monoclinic Cs2UI4Cl2 (C2/m) | r²SCAN+U | site moments (U) 1.90 μB | site moments (Cl) -0.04 μB
trigonal RbYPuBr6 (P-31c) | r²SCAN+U | site moments (Y) 0.03 μB | site moments (Pu) 5.55 μB
monoclinic Cs3ScU2Se6 (C2/m) | r²SCAN+rVV10 | site moments (Sc) 0.10 μB | site moments (U) 2.64 μB
cubic NbMo2Cr (F-43m) | DFT-r2SCAN | site moments (Nb) -0.28 μB | site moments (Cr) 1.22 μB
La4Co3MnO12 (P-1) | r²SCAN+U | site moments (Mn) 2.76 μB
orthorhombic CsHgNpTe3 (Cmcm) | r²SCAN+rVV10 | site moments (Np) 3.86 μB
orthorhombic VMnGe (Pnma) | DFT-r2SCAN | site moments (V) -1.20 μB | site moments (Mn) 3.23 μB
hexagonal Sc6GaSn2 (P-62m) | DFT-r2SCAN | site moments (Ga) -0.09 μB | site moments (Sn) -0.06 μB